{"formula": "MgCdGe2P4", "sg": "I-4", "xc": "GIPAW in r²SCAN-L, on the structure from r²SCAN", "²⁵Mg chemical shift [ppm]": 68.0}